Simulation summary

crystal; system; theory; remark; result
a-Si3N4 with 4.3 NH2/nm² and 4.3 NH/nm²; "reaction N-H* + Hf(NMe2)4 → N-Hf(NMe2)3* + HNMe2 (Hf(NMe2)4 = tetrakis(dimethylamido)hafnium) at a full inhibitor layer of methanesulfonic acid (bound by MeSO3H + NH2* → CH3SO3* + NH3; 3.4 per nm²), 1.16 nm² cell, gas at 10 Pa"; transition-state theory on optB88-vdW//r2SCAN+rVV10; "not checked against measurements; its edge-sharing tetrahedra may be unusually reactive; one patch of a glass that a learned potential made; the slab has a lower form; with estimated vibrations"; "log10 of the net rate per site in s⁻¹ at 150 °C, for this reaction in the absence of competing ones -22.9; log10 of the net rate per site in s⁻¹ at 250 °C, for this reaction in the absence of competing ones -19.7; log10 of the net rate per site in s⁻¹ at 350 °C, for this reaction in the absence of competing ones -17.6"
bare Mo(110); "reaction MoO2Cl2 → MoO2Cl* + Cl* at a full inhibitor layer of acetic acid (bound by AcOH → C2H3O* + O* + ½ H2; 3.9 per nm²), less one molecule per cell,, 1.54 nm² cell, gas at 10 Pa"; transition-state theory on r2SCAN+rVV10; "not checked against measurements; the product can fall back, so it assumes a further step that takes 1 s; with estimated vibrations"; "log10 of the net rate per site in s⁻¹ at 250 °C, for this reaction in the absence of competing ones 4.2; log10 of the net rate per site in s⁻¹ at 400 °C, for this reaction in the absence of competing ones 3.8; log10 of the net rate per site in s⁻¹ at 550 °C, for this reaction in the absence of competing ones 3.2"
bare W(110); "reaction MoF6 → MoF5* + F* at a full inhibitor layer of aniline (bound by aniline → C6H6N* + ½ H2; 2.0 per nm²), less one molecule per cell,, 1.48 nm² cell, gas at 10 Pa"; transition-state theory on optB88-vdW//r2SCAN+rVV10; "not checked against measurements; from a constrained structure, not a true saddle; other bonds change too; with estimated vibrations"; "log10 of the net rate per site in s⁻¹ at 250 °C, for this reaction in the absence of competing ones 4.2; log10 of the net rate per site in s⁻¹ at 400 °C, for this reaction in the absence of competing ones 4.1; log10 of the net rate per site in s⁻¹ at 550 °C, for this reaction in the absence of competing ones 4.1"
clean TiN (100) facet; reaction SiMe2(nBu)(NMe2) → SiMe2(nBu)* + NMe2* (SiMe2(nBu)(NMe2) = butyl(dimethylamino)dimethylsilane), 1.16 nm² cell, gas at 10 Pa; transition-state theory on optB88-vdW//r2SCAN+rVV10; "r2SCAN+rVV10 missed its lab check on sticking probabilities; crowded by its periodic images; the product can fall back, so it assumes a further step that takes 1 s; with estimated vibrations"; "log10 of the net rate per site in s⁻¹ at 150 °C, for this reaction in the absence of competing ones -11.8; log10 of the net rate per site in s⁻¹ at 250 °C, for this reaction in the absence of competing ones -12.2; log10 of the net rate per site in s⁻¹ at 350 °C, for this reaction in the absence of competing ones -13.1; log10 of the net rate per site in s⁻¹ at 450 °C, for this reaction in the absence of competing ones -13.6"
clean Ru(0001); "reaction Hf(NMe2)4 → C8H23HfN4* + H* (by C-H scission; Hf(NMe2)4 = tetrakis(dimethylamido)hafnium) at a full inhibitor layer of acetylacetone (enol) (bound by Hacac → C5H7O2* + ½ H2; 2.5 per nm²), 1.57 nm² cell, gas at 10 Pa"; transition-state theory on optB88-vdW//r2SCAN+rVV10; "not checked against measurements; assumes that the H is carried off; the inhibitors move aside, over an unknown barrier; with estimated vibrations"; "log10 of the net rate per site in s⁻¹ at 150 °C, for this reaction in the absence of competing ones -5.5; log10 of the net rate per site in s⁻¹ at 250 °C, for this reaction in the absence of competing ones -5.8; log10 of the net rate per site in s⁻¹ at 350 °C, for this reaction in the absence of competing ones -5.9"
amorphous HfO2 with 6.7 OH per nm²; "reaction O-H* + Hf(MeCp)2Me(OMe) → O-Hf(MeCp)2(OMe)* + CH4 (Hf(MeCp)2Me(OMe) = methoxo(methyl)bis(methylcyclopentadienyl)hafnium) at a full inhibitor layer of butanethiol (bound by BuSH + OH* → C4H9S* + H2O; 3.3 per nm²), 1.19 nm² cell, gas at 10 Pa"; transition-state theory on ωB97M-V//r2SCAN+rVV10; "not checked against measurements; a surface atom is drawn up, over an unknown barrier; an unconfirmed saddle; one patch of a glass that a learned potential made; the separated products may be too high; with estimated vibrations"; "log10 of the net rate per site in s⁻¹ at 150 °C, for this reaction in the absence of competing ones -23.2; log10 of the net rate per site in s⁻¹ at 250 °C, for this reaction in the absence of competing ones -19.7; log10 of the net rate per site in s⁻¹ at 350 °C, for this reaction in the absence of competing ones -17.3"
a-SiO2 (4.1 OH/nm²); "reaction O-H* + Mo(C6H6)2 → O-Mo(C6H6)(C6H6·H)* at a full inhibitor layer of (dimethylamino)trimethylsilane (bound by SiMe3(NMe2) + H* → SiC3H9* + C2H7N; 2.8 per nm²), less one molecule per cell,, 1.45 nm² cell, gas at 10 Pa"; transition-state theory on r2SCAN+rVV10; "not checked against measurements; a structure isn't fully relaxed; one patch of a glass that a learned potential made; the product can fall back, so it assumes a further step that takes 1 s; the slab has a lower form; with estimated vibrations"; "log10 of the net rate per site in s⁻¹ at 150 °C, for this reaction in the absence of competing ones -17.7; log10 of the net rate per site in s⁻¹ at 250 °C, for this reaction in the absence of competing ones -15.1; log10 of the net rate per site in s⁻¹ at 350 °C, for this reaction in the absence of competing ones -14.9"
amorphous Al2O3 with 7.2 OH per nm²; reaction EtI → I* + C2H5* (EtI = iodoethane), 1.11 nm² cell, gas at 10 Pa; transition-state theory on HSE06-D3(BJ)//r2SCAN+rVV10; "r2SCAN+rVV10 missed its lab check on sticking probabilities; one patch of a glass that a learned potential made; other bonds change too; the product can fall back, so it assumes a further step that takes 1 s; the slab has a lower form; with estimated vibrations"; "log10 of the net rate per site in s⁻¹ at 150 °C, for this reaction in the absence of competing ones -9.0; log10 of the net rate per site in s⁻¹ at 250 °C, for this reaction in the absence of competing ones -8.7; log10 of the net rate per site in s⁻¹ at 350 °C, for this reaction in the absence of competing ones -9.5; log10 of the net rate per site in s⁻¹ at 450 °C, for this reaction in the absence of competing ones -10.1"
clean Cu(111); "reaction BuCN → C5H8N* + H* (by C-H scission; BuCN = pentanenitrile), 0.88 nm² cell, gas at 10 Pa"; transition-state theory on optB88-vdW//r2SCAN+rVV10; "r2SCAN+rVV10 missed its lab check on sticking probabilities; assumes that the H is carried off"; "log10 of the net rate per site in s⁻¹ at 150 °C, for this reaction in the absence of competing ones -4.2; log10 of the net rate per site in s⁻¹ at 250 °C, for this reaction in the absence of competing ones -3.4; log10 of the net rate per site in s⁻¹ at 350 °C, for this reaction in the absence of competing ones -2.7; log10 of the net rate per site in s⁻¹ at 450 °C, for this reaction in the absence of competing ones -2.3"